| crystal | symmetry | method | remark | result |
|---|---|---|---|---|
| MgZn4Se5 | P3m1 | r2SCAN meta-GGA | - | percent change of axes for 1 percent of volume (a) 0.35; percent change of axes for 1 percent of volume (c) 0.30 |
| Sc3SbTe2 | Immm | r²SCAN+rVV10 | - | percent change of axes for 1 percent of volume (a) 0.34; percent change of axes for 1 percent of volume (b) 0.30; percent change of axes for 1 percent of volume (c) 0.36 |
| K2C2O4 (potassium oxalate) | Pbam | r2SCAN meta-GGA | - | percent change of axes for 1 percent of volume (a) 0.23; percent change of axes for 1 percent of volume (b) 0.28; percent change of axes for 1 percent of volume (c) 0.49 |
| BaMo3Se3 | P6_3/m | r2SCAN meta-GGA | - | percent change of axes for 1 percent of volume (a) 0.44; percent change of axes for 1 percent of volume (c) 0.13 |
| CaBi2O5 | Cmcm | r2SCAN meta-GGA | In frozen waves, with the same functional and other k-points, the mode nearest to the one at 1i cm⁻¹ lies at 33, so that frequency is doubtful | percent change of axes for 1 percent of volume (a) 0.25; percent change of axes for 1 percent of volume (b) 0.41; percent change of axes for 1 percent of volume (c) 0.33 |
| Nb2SnC MAX phase | P63/mmc | r2SCAN meta-GGA | - | percent change of axes for 1 percent of volume (a) 0.37; percent change of axes for 1 percent of volume (c) 0.27 |
| AgCrSnSe2S2 | Imm2 | r2SCAN meta-GGA | - | percent change of axes for 1 percent of volume (a) 0.40; percent change of axes for 1 percent of volume (b) 0.26; percent change of axes for 1 percent of volume (c) 0.34 |
| BiRuO4 | P2_1/c | r2SCAN meta-GGA | - | percent change of axes for 1 percent of volume (a) 0.46; percent change of axes for 1 percent of volume (b) 0.22; percent change of axes for 1 percent of volume (c) 0.29 |
| Mn5B6 | Cmmm | r2SCAN meta-GGA | - | percent change of axes for 1 percent of volume (a) 0.26; percent change of axes for 1 percent of volume (b) 0.32; percent change of axes for 1 percent of volume (c) 0.43 |
| B2CS | I-42d | r2SCAN meta-GGA | - | percent change of axes for 1 percent of volume (a) 0.35; percent change of axes for 1 percent of volume (c) 0.30 |
| Ba2NdAlO5 | P2_1 | r2SCAN meta-GGA | - | percent change of axes for 1 percent of volume (a) 0.39; percent change of axes for 1 percent of volume (b) 0.23; percent change of axes for 1 percent of volume (c) 0.31 |
| Sr5Ga6O14 | P2_1/c | r2SCAN meta-GGA | - | percent change of axes for 1 percent of volume (a) 0.37; percent change of axes for 1 percent of volume (b) 0.26; percent change of axes for 1 percent of volume (c) 0.39 |
| Sr2ZrSnO6 | P2_1/c | r2SCAN meta-GGA | - | percent change of axes for 1 percent of volume (a) 0.32; percent change of axes for 1 percent of volume (b) 0.35; percent change of axes for 1 percent of volume (c) 0.33 |
| CsGdSiS4 | P2_12_12_1 | r²SCAN+rVV10 | - | percent change of axes for 1 percent of volume (a) 0.36; percent change of axes for 1 percent of volume (b) 0.24; percent change of axes for 1 percent of volume (c) 0.40 |
| BaPd2P2 | P4/mmm | r2SCAN meta-GGA | - | percent change of axes for 1 percent of volume (a) 0.26; percent change of axes for 1 percent of volume (c) 0.49 |
| 6H-Ba3ZnSb2O9 | - | r2SCAN meta-GGA | - | percent change of axes for 1 percent of volume (a) 0.35; percent change of axes for 1 percent of volume (c) 0.31 |
| Ni4Pt | I4/m | r2SCAN meta-GGA | In frozen waves, with the same functional and other k-points, the mode nearest to the one at 147 cm⁻¹ lies at 158, so that frequency is doubtful | percent change of axes for 1 percent of volume (a) 0.33; percent change of axes for 1 percent of volume (c) 0.33 |
| LaNi2Ge2 | I4/mmm | r2SCAN meta-GGA | - | percent change of axes for 1 percent of volume (a) 0.27; percent change of axes for 1 percent of volume (c) 0.45 |
| β-manganese monoboride | - | r2SCAN meta-GGA | - | percent change of axes for 1 percent of volume (a) 0.43; percent change of axes for 1 percent of volume (b) 0.26; percent change of axes for 1 percent of volume (c) 0.31 |
| CdI2-type tin diselenide | - | r²SCAN+rVV10 | - | percent change of axes for 1 percent of volume (a) 0.10; percent change of axes for 1 percent of volume (c) 0.80 |
| Ca2AuN | Cmcm | r2SCAN meta-GGA | - | percent change of axes for 1 percent of volume (a) 0.37; percent change of axes for 1 percent of volume (b) 0.35; percent change of axes for 1 percent of volume (c) 0.28 |
| Gd2Si2O7 (gadolinium pyrosilicate) | Pnma | r2SCAN meta-GGA | - | percent change of axes for 1 percent of volume (a) 0.43; percent change of axes for 1 percent of volume (b) 0.18; percent change of axes for 1 percent of volume (c) 0.39 |
| BiBO3 | P21/c | r2SCAN meta-GGA | - | percent change of axes for 1 percent of volume (a) 0.25; percent change of axes for 1 percent of volume (b) 0.24; percent change of axes for 1 percent of volume (c) 0.42 |
| Ba(BF4)(PF6) | P-62m | r2SCAN meta-GGA | - | percent change of axes for 1 percent of volume (a) 0.40; percent change of axes for 1 percent of volume (c) 0.20 |